r²SCAN run on Co2PaSi2 (I4/mmm, #139) finished: theoretical bandgap = 0.00 eV
r²SCAN+rVV10 run on Pd2S3 (Pmmn, #59) finished: volume = 21.2 Å³/atom
r²SCAN run on TiPb4O6 (Cc, #9), (100) surface (remark: perhaps lowered by a distortion) finished: surface energy γ = 0.25 J m⁻²
r²SCAN run on RuZr3Ba24O31S (P4mm, #99) finished: modulus of rigidity (G) = 35 GPa, elastic modulus (E) = 91 GPa
r²SCAN run on LiIr (P-6m2) finished: density ρ = 12.48 g/cm^3, energy relative to competing phases = 24 meV atom⁻¹, cohesion energy = 4.61 eV/atom, density of states at the Fermi energy = 0.54 per eV per atom
r²SCAN run on Ba10As2Se7 (P21/c, #14), neutral Se monovacancy (V_Se), Se-rich finished: E_form = 4.97 eV
r²SCAN run on Ba2Cu4ScO3 (I4/mmm) finished: density ρ = 6.22 g/cm^3, energy relative to competing phases = 52 meV atom⁻¹, cohesion energy = 5.00 eV/atom, density of states at the Fermi energy = 0.16 per eV per atom
r²SCAN run on Mg2B (P-3m1) finished: volume = 15.9 Å³/atom
r²SCAN run on GaCoLa (C2/m, #12) finished: modulus of rigidity (G) = 32 GPa, elastic modulus (E) = 82 GPa
r²SCAN run on Zr6Pb2C5 (P-3m1) finished: density ρ = 8.05 g/cm^3, energy relative to competing phases = 44 meV atom⁻¹, cohesion energy = 6.82 eV/atom, density of states at the Fermi energy = 0.26 per eV per atom
r²SCAN run on SiPN3 (Cc, #9) finished: theoretical smallest valence-to-conduction band separation at the same k-point = 4.97 eV
r²SCAN run on SrCa3Zr16C12N8 (R-3m), (01-15) surface (remark: on the Ca2Zr8C6N3 side of (01−15), nearest to Ca and N) finished: dissociation barrier of adsorbed NH3 (r2SCAN) = 0.44 eV, TS energy for NH3 bond scission calculated with the r2SCAN meta-GGA = -0.34 eV, r2SCAN final-state (FS) energy of NH3 split into neighbouring adsorbates = -1.12 eV
r²SCAN run on La3YSi4O14 (P1), (011) surface finished: surface energy γ = 1.02 J m⁻²
HSE run on ZnSrBaTeO6 (R-3, #148) finished: theoretical bandgap = 4.25 eV
r²SCAN run on Ti2Si2SbAs (P4mm, #99) finished: net magnetization = 0.00 μB per atom
r²SCAN run on Mo2Zr9Ba12O36 (P-3m1, #164) finished: theoretical bandgap = 2.66 eV